DFT results

When subsurface interstitial F under the Co/Si-terminated CoSi2(110) surface (the most weakly bound atom of an adsorbed layer of 9.9 F atoms/nm² (8 per cell), with the others left on the surface, most stable site 2.15 to 4.3 Å deep) is calculated with r²SCAN+rVV10 on rescaled rev-vdW-DF2 geometries (remark: the same calculation in rev-vdW-DF2 missed its lab check on pure metals; the layer reconstructs the surface, and other reconstructions may be lower; a host atom moved far off its site; reference state: metastable, as a structure with a displaced host atom lies lower), the energy relative to the adsorbed state F* is 3.05 eV. When atomic fluorine incorporated interstitially just below the Al-terminated (001) facet of θ-CuAl2 (F: 1.4 at./nm², strongest-binding site ≤ 2.15 Å deep) is calculated with BEEF-vdW on rescaled rev-vdW-DF2 geometries (remark: the same calculation in rev-vdW-DF2 missed its lab check on pure metals; reference state: not fully relaxed), the energy relative to the adsorbed state F* is 1.64 eV. When interstitial fluorine beneath the stepped Mo(321) surface (least strongly bound atom of the F adlayer (10.8 nm⁻², 6 per cell), lowest-energy site at a depth of up to 2.15 Å, other adatoms remaining on the surface) is calculated with r²SCAN+rVV10 on rescaled rev-vdW-DF2 geometries (remark: the same calculation in rev-vdW-DF2 missed its lab check on pure metals), the energy relative to the adsorbed state F* is 4.94 eV. When subsurface F_i in ZrSi2(021) (Si termination) (axes c < a < b, the most weakly bound atom of an adsorbed layer of 9.8 F atoms/nm² (6 per cell), with the others left on the surface, most stable site up to 2.58 Å deep) is calculated with r²SCAN+rVV10 on rescaled rev-vdW-DF2 geometries (remark: the same calculation in rev-vdW-DF2 missed its lab check on pure metals; metastable, as a structure with a displaced host atom lies lower), the energy relative to the adsorbed state F* is 2.78 eV.